Simulation summary

Q: What does r²SCAN give for the (101) surface of Pd2Cu (I4/mmm) (film thickness 13.2 Å)?
A: The mean distance to the nearest neighbour is 2.589 Å, the distance between the film's outermost nuclei is 12.22 Å and the shortest distance between two atoms is 2.546 Å.

Q: What does r²SCAN give for the (110) surface of Zr2CoNiSb2 (I-42d) (film thickness 4.3 Å)?
A: The mean distance to the nearest neighbour is 2.453 Å, the distance between the film's outermost nuclei is 2.577 Å and the shortest distance between two atoms is 2.310 Å.